Hf₃SnGe₂Si₂O₁₆ (C2) by DFT (PBEsol) → electron band mass 0.50 mₑ
ordered YAl₀.₅Ga₀.₅O₃ (R3) by r2SCAN meta-GGA → electron band mass 2.64 mₑ
CdSnI₃Br (Cm), nanosheet, 2 layers by rev-vdW-DF2 → electron band mass 0.41 mₑ
Al₂Ga₃BN₆ (P3m1) by DFT (PBEsol) → electron band mass 0.27 mₑ